Calculated properties

crystal; system; theory; remark; reaction energy of the ligand's uptake [eV]
fluorinated α-Al2O3(0001) with 10.2×10¹⁴ F/cm²; reaction Al* + F* + SiCl4(g) → AlCl* + SiFCl3(g) at a top Al atom (originally bonded to 3 F and 3 O), rebuilt surface, 1.37 nm² simulation cell; RPBE//r2SCAN+rVV10; "not checked against measurements; the surface has many rebuilt forms, and lower ones may exist"; -0.37
Fe(110) carrying one adatom; reaction FeCl2* + pyridine(g) → FeCl2(py)* (py = pyridine) at the added Fe atom (originally bonded to 4 Fe), surface area of 1.44 nm² per cell; rev-vdW-DF2//r2SCAN+rVV10; "not checked against measurements; a state may be metastable"; -2.84
bare CuO(111); reaction CuCl2(NH3)* + NH3(g) → CuCl2(NH3)2* at a top Cu atom (originally bonded to 3 O), 1.39 nm² cell; RPBE//r2SCAN+rVV10; "not checked against measurements; a state may be metastable; an electron also moves, which the equation doesn't show; another spin state is close in energy; its electronic state is in doubt; r2SCAN+rVV10 distorts this crystal's cell"; -0.37
β-Si3N4(0001) surface terminated with 6.0 F and 6.0 NH per nm²; reaction Si* + F* + NH3(g) → Si(NH2)* + HF(g) at a top Si atom (originally bonded to 3 N and 1 F), surface area of 1.50 nm² per cell; ωB97M-V//r2SCAN+rVV10; not checked against measurements; 0.87
CaF2(111) facet; reaction CaI* + F* + SiI4(g) → CaI2* + SiFI3(g) at a top Ca atom (originally bonded to 7 F), surface area of 1.52 nm² per cell; ωB97M-V//r2SCAN+rVV10; "not checked against measurements; a state may be metastable"; -0.60
α-AlF3(11-20); reaction Al(C2H5)* + F* + C2H6(g) → Al(C2H5)2* + HF(g) at a top Al atom (originally bonded to 5 F), surface area of 1.39 nm² per cell; HSE06-D3(BJ)//r2SCAN+rVV10; "not checked against measurements; a state may be metastable"; 3.31
FeCl2(10-14) facet; reaction Fe(CO)* + CO(g) → Fe(CO)2* at a top Fe atom (originally bonded to 5 Cl), surface area of 1.50 nm² per cell; RPBE//r2SCAN+rVV10; "not checked against measurements; another spin state is close in energy; its electronic state is in doubt"; -0.20
FeF3(01-12) at its fivefold site; reaction Fe(CH3)* + F* + CH4(g) → Fe(CH3)2* + HF(g) at a top Fe atom (originally bonded to 5 F), 1.33 nm² cell; HSE06-D3(BJ)//r2SCAN+rVV10; "not checked against measurements; a state may be metastable; its electronic state is in doubt"; 2.19
HfF4(-111) facet; reaction HfH* + F* + SiH4(g) → HfH2* + SiH3F(g) at a top Hf atom (originally bonded to 6 F), surface area of 1.78 nm² per cell; HSE06-D3(BJ)//r2SCAN+rVV10; not checked against measurements; 0.99
CuCl2(001) facet; reaction Cu* + Cl* + Hdmae(g) → Cu(dmae)* + HCl(g) (dmae = 2-dimethylaminoethoxide) at a top Cu atom (originally bonded to 4 Cl), surface area of 1.67 nm² per cell; r2SCAN+rVV10; "not checked against measurements; a lower magnetic state may exist"; 0.09
bare NiO(100); reaction NiCl2(PMe3)* + PMe3(g) → NiCl2(PMe3)2* at a top Ni atom (originally bonded to 5 O), 1.38 nm² cell; HSE06-D3(BJ)//r2SCAN+rVV10; not checked against measurements; -0.71
CdF2(111) facet; reaction Cd(OCH3)* + F* + CH3OH(g) → Cd(OCH3)2* + HF(g) at a top Cd atom (originally bonded to 7 F), surface area of 1.50 nm² per cell; HSE06-D3(BJ)//r2SCAN+rVV10; "not checked against measurements; a state may be metastable"; 0.27
GaN(0001), with three F for every four top Ga atoms; reaction Ga(OCH3)2* + F* + Si(CH3)3(OCH3)(g) → Ga(OCH3)3* + SiF(CH3)3(g) at a top Ga atom (originally bonded to 3 N and 3 F), 1.40 nm² cell; RPBE//r2SCAN+rVV10; "not checked against measurements; a state may be metastable; the polar slab has an unscreened field"; -0.41
(01-12) surface of GaF3 with one extra GaF3 unit; reaction Ga(NMe2)* + F* + Ga(NMe2)3(g) → Ga(NMe2)2* + GaF(NMe2)2(g) at the added Ga atom (originally bonded to 6 F), surface area of 2.01 nm² per cell; rev-vdW-DF2//r2SCAN+rVV10; "not checked against measurements; a state may be metastable"; -1.05
amorphous HfOF2 model; reaction HfI2* + F* + SiI4(g) → HfI3* + SiFI3(g) at a top Hf atom (originally bonded to 6 F), surface area of 1.39 nm² per cell; ωB97M-V//r2SCAN+rVV10; "not checked against measurements; a state may be metastable; one site of one small amorphous model"; 0.02
HfF4(-111) facet; reaction Hf* + F* + Sn(acac)2(g) → Hf(acac)* + SnF(acac)(g) at a top Hf atom (originally bonded to 6 F), surface area of 1.78 nm² per cell; HSE06-D3(BJ)//r2SCAN+rVV10; not checked against measurements; -1.09
fluorine-terminated rutile SnO2(110) at 9.3 F nm⁻²; reaction Sn* + NMe3(g) → Sn(NMe3)* at a top Sn atom (originally bonded to 5 O and 1 F), surface area of 1.29 nm² per cell; HSE06-D3(BJ)//r2SCAN+rVV10; "not checked against measurements; a state may be metastable; sensitive to the slab's thickness"; -0.33
F-terminated m-HfO2(-111) (18.3 F nm⁻²); "reaction Hf* + NH3(g) → Hf(NH3)* at a top Hf atom (originally bonded to 6 F; already out on the surface, 6.3 Å from its lattice site), rebuilt surface, 1.31 nm² simulation cell"; ωB97M-V//r2SCAN+rVV10; "not checked against measurements; the surface has many rebuilt forms, and lower ones may exist; the surface is metastable, as it has a lower form"; -1.59
β-PbF2(111) slab; reaction Pb* + PMe3(g) → Pb(PMe3)* at a top Pb atom (originally bonded to 7 F), surface area of 1.35 nm² per cell; ωB97M-V//r2SCAN+rVV10; not checked against measurements; -0.62
CuCl(110) facet; reaction Cu(PMe3)* + PMe3(g) → Cu(PMe3)2* at a top Cu atom (originally bonded to 3 Cl), surface area of 1.60 nm² per cell; HSE06-D3(BJ)//r2SCAN+rVV10; "not checked against measurements; a state may be metastable; the whole slab distorted, so it may not be the real surface"; -1.19
5-fold site on the ScF3(100) surface; reaction Sc(SCH3)* + F* + CH3SH(g) → Sc(SCH3)2* + HF(g) at a top Sc atom (originally bonded to 5 F), surface area of 1.62 nm² per cell; r2SCAN+rVV10; "not checked against measurements; a state may be metastable; includes a rearrangement of the surface"; 0.76
SnF4(001) facet; reaction SnBr2* + F* + SiBr4(g) → SnBr3* + SiFBr3(g) at a top Sn atom (originally bonded to 6 F), surface area of 1.65 nm² per cell; rev-vdW-DF2//r2SCAN+rVV10; "not checked against measurements; a state may be metastable"; -0.42
CoF2(110) facet; reaction Co* + F* + Hacac(g) → Co(acac)* + HF(g) at a top Co atom (originally bonded to 5 F), surface area of 1.25 nm² per cell; HSE06-D3(BJ)//r2SCAN+rVV10; not checked against measurements; -0.56
α-PdCl2(110); reaction Pd* + Cl* + H2(g) → PdH* + HCl(g) at a top Pd atom (originally bonded to 4 Cl), surface area of 1.55 nm² per cell; rev-vdW-DF2//r2SCAN+rVV10; not checked against measurements; 0.79
(10-14) surface of CoCl2 with one extra CoCl2 unit; reaction Co* + N2H4(g) → Co(N2H4)* at the added Co atom (originally bonded to 4 Cl), surface area of 1.49 nm² per cell; RPBE//r2SCAN+rVV10; "not checked against measurements; its electronic state is in doubt"; -1.25
MnCl2(10-14) facet; reaction Mn(OCH3)* + Cl* + CH3OH(g) → Mn(OCH3)2* + HCl(g) at a top Mn atom (originally bonded to 5 Cl), surface area of 1.58 nm² per cell; rev-vdW-DF2//r2SCAN+rVV10; not checked against measurements; 0.46
adsorbate-free Y2O3(111) (bixbyite); reaction YCl3* + THF(g) → YCl3(THF)* at a top Y atom (originally bonded to 5 O), surface area of 1.94 nm² per cell; ωB97M-V//r2SCAN+rVV10; "not checked against measurements; a state may be metastable"; -0.57
YF3(010) facet; reaction YBr* + F* + HBr(g) → YBr2* + HF(g) at a top Y atom (originally bonded to 8 F), surface area of 1.66 nm² per cell; HSE06-D3(BJ)//r2SCAN+rVV10; not checked against measurements; -0.10
β-ZrF4(100) slab with one ZrF4 unit added; reaction Zr(NH2)3* + F* + NH3(g) → Zr(NH2)4* + HF(g) at the added Zr atom (originally bonded to 6 F), surface area of 1.54 nm² per cell; HSE06-D3(BJ)//r2SCAN+rVV10; "not checked against measurements; a state may be metastable"; 0.95
CuBr(110) facet; reaction Cu* + Br* + Hacac(g) → Cu(acac)* + HBr(g) at a top Cu atom (originally bonded to 3 Br), surface area of 1.78 nm² per cell; HSE06-D3(BJ)//r2SCAN+rVV10; "not checked against measurements; the whole slab distorted, so it may not be the real surface"; 1.30
amorphous SiO2 presenting 1.4 free OH per nm²; reaction Si(OCH3)2* + CH3OH(g) → Si(OCH3)3* + H* (on O) at a top Si atom (originally bonded to 4 O), surface area of 1.45 nm² per cell; RPBE//r2SCAN+rVV10; "not checked against measurements; a state may be metastable; another Si also takes a fifth neighbour, which the equation doesn't show; one patch of a glass that a learned potential made; the site is in a strained three-membered ring; the surface is metastable, as it has a lower form"; -0.61
LaCl3(10-10) facet; reaction La* + Cl* + H2(g) → LaH* + HCl(g) at a top La atom (originally bonded to 8 Cl), surface area of 1.96 nm² per cell; ωB97M-V//r2SCAN+rVV10; not checked against measurements; 2.32